Crystal & Space group & Functional & Refractive index at long wavelengths & Electronic permittivity & Refractive index at 589 nm & Birefringence at long wavelengths & Birefringence at 589 nm & Onset of direct absorption at 1 per μm [eV] \\
\hline
beta-BiAgSe$_2$ & - & r2SCAN shifted to the HSE06 gap & 4.26 & 18.1 & 6.05 & 0.175 & 0.041 & 1.40 \\
Cs4Zr3Se14 & C2/c & r2SCAN+rVV10 shifted to the HSE06 gap & 2.50 & 6.23 & 2.82 & 0.246 & 0.475 & 2.30 \\